Computed values

## otherwise H-terminated Si(001)-2×1, band of the wag of SiH2 bonded to two Si (mixed with the bend of SiH bonded to Cl and two Si; one mode per cell) at the reacting site before the step Cl* + H* → HCl(g) (with one atom from each of two neighbouring top atoms that aren't dimerised (SiH-Cl and SiH-H); each site atom also has an outer H), supercell cross-section 2.4 nm²
rev-vdW-DF2 results
harmonic normal-mode frequency: 629 1/cm

## amorphous In-Ga-Zn-O (In:Ga:Zn = 5:1:6), O atom (neighbours Zn at 1.98 Å (which has 4 O), Zn at 1.99 Å (5 O), Zn at 2.04 Å (4 O), In at 2.20 Å (5 O); 2.46 Å from the defect) at interstitial H (charge 0; as H on metal; nearest metals Zn at 1.7 Å, In at 2.5 Å, Zn at 3.1 Å, In at 3.1 Å and In at 3.3 Å)
DFT-r2SCAN results
remark: a learned potential made the glass; the structure isn't a minimum in HSE06; this form is never the stable one in HSE06
contact hyperfine parameter for O-17: -38.1 MHz
¹⁷O hyperfine coupling A_xx (smallest-magnitude principal value): -17.4 MHz
¹⁷O hyperfine principal value (intermediate in magnitude): -17.6 MHz
largest-magnitude principal value of the ¹⁷O hyperfine tensor: -79.2 MHz

## fluorinated α-Al2O3(0001) with 15.3 F/nm², reaction Al* + 3 F* + 2 Si(CH3)3(OCH3)(g) → Al vacancy + AlF(OCH3)2(g) + 2 SiF(CH3)3(g) at a top Al atom (originally bonded to 3 O and 3 F), 1.37 nm^2 surface supercell
HSE06-D3(BJ)//r2SCAN+rVV10 results
remark: r2SCAN+rVV10 missed its lab check on which materials etch
overall energy of reaction per atom etched: 4.54 eV

## gaseous HfCl4(py)⁺, doublet, cation of: tetrachloro(pyridine)hafnium
ωB97X-D3(BJ) results
highest Cl Hirshfeld spin population: 0.52
Hirshfeld spin population on the pyridine ligand: 0.00

## ruthenium at the [1-10] tilt Σ11 (113) symmetric coincidence-site-lattice grain boundary in FCC Cu, solute swapped for a Cu atom 2.2 Å from the plane of the boundary, one per 0.85 nm² of boundary area
DFT-r2SCAN results
remark: this method missed its lab check
energy change on moving the solute from a substitutional site in bulk Cu to the segregation site: 0.04 eV

## gas-phase dissociative ionization e⁻ + RhCp(CO)(NCMe) → RhCp(NCMe)⁺ + CO + 2 e⁻, NCMe: acetonitrile
PBE0-D3(BJ)//ωB97X-D3(BJ) results
remark: not checked against measurements
thermodynamic threshold (T = 0 K): 7.85 eV

## gaseous MgCl(OtBu), name: (tert-butoxo)chloromagnesium
ωB97M-V//ωB97X-D3(BJ) results
change in cation energy upon geometry optimization from the neutral structure: -0.49 eV
ΔE_relax (anion, neutral geometry → anion geometry): -0.47 eV

## gaseous B(NMe2)2, name: bis(dimethylamido)boron
ωB97M-V without VV10//ωB97X-D3(BJ) results
electric dipole moment: 1.56 D

## Sc2Ir5SiB2 (P4/mbm), r2SCAN structure
LAK + Boltzmann transport with a constant mean free path results
remark: not checked against measurements
orbital MR (B ⊥ I, Bλ = 100 T nm, three-axis average): 1.8 %
orbital MR (B ⊥ I, Bλ = 1000 T nm, three-axis average): 38 %
orbital Δρ/ρ (B ∥ I, three-axis average, Bℓ = 100 T nm): 1.5 %
orbital Δρ/ρ (B ∥ I, three-axis average, Bℓ = 1000 T nm): 29 %

## gaseous HfCl3(OiPr)⁻, doublet, anion of: trichloro(isopropoxo)hafnium
ωB97X-D3(BJ) results
zero-point energy correction: 2.747 eV

## gaseous SiPh⁻, anion of: phenylsilicon
ωB97M-V//ωB97X-D3(BJ) results
spin multiplicity of the ground state: 3

## rock-salt MgO, lithium-vacancy pair (Li_Mg–V_Mg), most favourable atomic arrangement for each defect charge
DFT-HSE06 results
remark: the pair may not be bound; the supercell may bias an open shell's anisotropy; not checked against measurements
change in defect formation energy at -1.5% volumetric strain under hydrostatic deformation, charge state -2, Fermi level at the VBM: 68 meV
change in defect formation energy at +1.5% volumetric strain under hydrostatic deformation, charge state -2, Fermi level at the VBM: -79 meV
E_f(ε) − E_f(0) for charge state q = -2 with E_F at the VBM, biaxial strain ε = -2% in the (001) plane, most favorable orientation: -55 meV
E_f(ε) − E_f(0) for charge state q = -2 with E_F at the VBM, biaxial strain ε = +2% in the (001) plane, most favorable orientation: -271 meV
strain-induced shift in formation energy for the lowest-energy defect orientation, uniaxial stress along [110], -1% strain, q = -2, E_F = E_VBM: -65 meV
strain-induced shift in formation energy for the lowest-energy defect orientation, uniaxial stress along [110], +1% strain, q = -2, E_F = E_VBM: -147 meV

## W2NiB2 (Immm), r2SCAN-relaxed structure, a < b < c
DFT-PBEsol results
G/A (ballistic) across (111): 0.438 ×10¹⁵ S/m²

## phosphorus impurity at the CSL Σ3 (112)[1-10] symmetric tilt boundary in face-centred cubic iridium, solute swapped for an Ir atom 1.4 Å from the plane of the boundary, one per 0.72 nm² of boundary area
DFT-r2SCAN results
remark: this method missed its lab check
energy change on moving the solute from a substitutional site in bulk Ir to the segregation site: -0.81 eV

## amorphous InGaZnO4 of low density (4.75 g/cm³), O atom (neighbours Ga at 1.83 Å (which has 4 O), Zn at 1.94 Å (4 O), In at 2.06 Å (4 O); 2.85 Å from the defect) at an O vacancy (charge +1; the missing O was bonded to 1 In, 1 Ga and 1 Zn; nearest metals In at 1.7 Å, Zn at 1.9 Å, Ga at 2.7 Å, Zn at 2.9 Å and Zn at 3.6 Å)
LAK on r2SCAN geometries results
remark: not checked against measurements; a learned potential made the glass; this form is never the stable one in HSE06
contact hyperfine parameter for O-17: -47.1 MHz
¹⁷O hyperfine coupling A_xx (smallest-magnitude principal value): -39.0 MHz
¹⁷O hyperfine principal value (intermediate in magnitude): -39.3 MHz
largest-magnitude principal value of the ¹⁷O hyperfine tensor: -63.1 MHz

## O vacancy near the amorphous HfO2/amorphous InGa3Zn2O8 interface, distance to interface 1 = 6.3 Å, in a-InGa3Zn2O8, nearest neighbors 2 × Ga, 1 × In
DFT-HSE06 results
remark: one site in one model; the glass itself may hold the carrier; a nearby site is lower; a lower state of another sort isn't counted; a lower structure may be missing; this method missed its lab check
ε(+2/0) − E_VBM, a-InGa3Zn2O8: 2.04 eV
separation between the amorphous InGa3Zn2O8 conduction-band edge and the +2/0 trap level, E_C − E_t: 0.82 eV
ε(+2/0) − E_VBM, a-HfO2: 1.67 eV
separation between the amorphous HfO2 conduction-band edge and the +2/0 trap level, E_C − E_t: 3.88 eV